Computed values

NiAs-type MgTe(10-10) surface, 7.3 Å thick film
functional: AM05
conduction band minimum below the vacuum level: 4.03 eV